Computed values

PrNO5H2 (P21, no. 4) by r2SCAN+rVV10 (remark: 4f levels left out) => energy above hull 0.0 meV/atom, density 4.20 g/cm³
Ru2FeTa3 (Cmmm, no. 65) by r2SCAN => states at the Fermi level 0.41 per eV per atom